crystal, system, theory, remark, "shortest interfacial Cl-Ge bond, adsorbate Cl to substrate Ge [Å]"
"atomic Cl adsorbed on Ge(100)-(2×1), with one Cl on each dimer atom", areal density of adsorbates: 0.78 nm⁻², r2SCAN+rVV10, "a self-trapped state could be lower; the gap nearly closes, so it's sensitive to the cell and method; a bond of the surface opens", 2.15